With r2SCAN meta-GGA, we obtain for Ti3Sc3C4 in C2/m a formation energy per atom of -0.8 eV/atom.
With r2SCAN meta-GGA, we obtain for Ta4Mg5O15 in P1 a density ρ of 6.64 g/cm^3, an energy relative to the most stable decomposition products of 81 meV/atom and an atomization energy per atom of 6.49 eV/atom.
With r2SCAN meta-GGA, we obtain for the (11-1) surface of Pd4Sb in C2/m a surface energy γ of 1.2 J m-2.
Calculations on WSr24Si7O8 in Pm with r2SCAN+rVV10 yield a maximum magnetic moment on an individual atom of 3.80 μB, a volume magnetization μ_0M of 0.00 T and an energy advantage of parallel spin alignment over the best alternative arrangement of -177 meV per magnetic atom.